[PBEsol] Sr2SnMnO6 (space group P4/mmm) (remark: not the ground state): calculated band gap E_g = 0.0 eV
[PBE] Hf3 N5 Ti1 Zr1 (space group No. 44), ε_biax = -0.75% in the (001) plane: calculated band gap E_g = 0.0 eV
[HSE06@PBE] Sb2Se2Te (space group R-3m): calculated band gap E_g = 0.4 eV
[HSE06@PBE] Bi2 Se3, freestanding sheet: calculated band gap E_g = 1.4 eV